Computed values

monoclinic KV3Se3 [P21/m] by DFT (r2SCAN) -> volume 22.8 Å3/atom